First-principles data

| crystal | space group | measured | method | calculated E_g [eV] |
|---|---|---|---|---|
| AgBiO2 | C2/c | - | r²SCAN | 1.29 |
| rhombohedral BS | - | optical gap 3.1 eV (rhombohedral (r-BS), powder, absorption onset at 400 nm, p-type, UV-vis absorption) | vdW-DF-cx | 1.94 |
| Pb3Ru4O13 | Pmma | - | HSE06 | 0.05 |
| Al2SiZr3 | Pnma | - | r²SCAN | 0.00 |